1. ScAsTe [P4/nmm], P-on-As substitution, 1-in-8 replacement: BEEF-vdW (remark: doubtful: it includes the strain energy of another functional's geometry) substitution energy E_sub 0.11 eV
2. Mn2Co3Si [Cmmm], (010) surface, 17.9 Å film: PET-OMat-S (machine-learned potential) specific surface energy 2.05 J/m^2